- SiO₂/Si(110) interface, Si atom (bonded to 3 Si at 2.34 to 2.39 Å; 2.1 Å from the defect's centre; 6.7 Å into the Si from the interface) at a Si vacancy (charge -1; spin moment 1 μB; 6.7 Å into the Si from the interface) in a stack: PBEsol ΔSCF on HSE06 geometries (remark: atoms' shifts narrowly missed their lab check; one small model of the interface; the mean of any spin-split line; the frozen core made Si's shifts 12% too large in test molecules; not converged with the cell's size) core-level Si 2p binding-energy shift (relative to the same atom without the defect) -0.99 eV
- 4H-SiC slab with SiO₂-covered polar surfaces, Si atom (bonded to 2 O at 1.65 to 1.66 Å and 1 C at 1.89 Å; 1.5 Å from the defect's centre; 1.1 Å into the amorphous SiO2 from the interface at the C face (000-1) of 4H-SiC) at an O vacancy (charge 0; 1.7 Å into the amorphous SiO2 from the interface at the C face (000-1) of 4H-SiC) in a stack: HSE06 ΔSCF (remark: atoms' shifts narrowly missed their lab check; one small model of the interface; the frozen core made Si's shifts 12% too large in test molecules) core-level Si 2p binding-energy shift (relative to the same atom without the defect) -0.89 eV
- diamond cubic Si (Fd3̄m, No. 227), defect pair of antimony on a lattice site and the chlorine interstitial, charge 0, atom: Si with 1 Cl at 2.08 Å and 3 Si at 2.32 to 2.34 Å, 2.1 Å from the defect: HSE06 ΔSCF on r2SCAN geometries (remark: such values missed their lab check; one k-point can split like atoms by about 0.3 eV; the frozen core may make Si's shifts 10 to 20% too large) core-level Si 2p binding-energy shift (relative to the perfect crystal) 0.43 eV